[HSE06] monoclinic In4AlP3N2 [Cm]: reciprocal of the direction-averaged inverse hole effective mass = 0.433 m_0
[r2SCAN] Cs2RbKClF3 [Pm] (remark: doubtful): reciprocal of the direction-averaged inverse hole effective mass = 2.849 m_0